DFT results

- monoclinic YBi3O2S4 [Cm]: r²SCAN (remark: doubtful: the cell and its end members may not have kept one structure) alloy formation enthalpy from the Ibam parent compounds Bi2OS2 and Y2OS2 8.072 meV per atom
- Rb2CsKAg4S4 [C2/m], +2% biaxial strain in the (100) plane, other dimensions held: CHGNet 0.3.0 (machine-learned potential) lowest q = 0 optical phonon frequency ν_opt (minus sign if imaginary) 27.80 cm-1
- ZnInPTe [R3m]: PBEsol V/N 26.6 Å3/atom
- tetragonal Cs2ZnF5 [P4/mmm], +1% (001) biaxial strain: r2SCAN+SOC V/N 21.6 Å3/atom